First-principles data

| compound | system | functional | ¹³⁷Ba quadrupole coupling constant C_Q [MHz] | EFG asymmetry parameter η | Voronoi spin population of the atom [electrons] | PAW-sphere p spin population of the atom [electrons] | d-projected spin magnetization within the atom's PAW sphere [electrons] |
|---|---|---|---|---|---|---|---|
| m-hafnium(IV) oxide | Ba_Hf-V_O associate, charge -3, spin 1/2, on the O site with 3 Hf at a mean 2.08 Å, about C1 symmetry, nucleus: Ba with 7 O at 2.39 to 3.08 Å, part of the defect, 3.39 Å from the atom with the most spin | HSE06 | -116 | 0.64 | 0.023 | 0.003 | 0.007 |